First-principles data

Y6GaSn2 (P-62m) was studied in HSE06 hybrid DFT (remark: doubtful: it includes the strain energy of another functional's geometry), where its energy of formation equals -0.65 eV per atom.

La2SeS3 (Imm2) was studied in r2SCAN meta-GGA, where its energy of formation equals -2.11 eV per atom.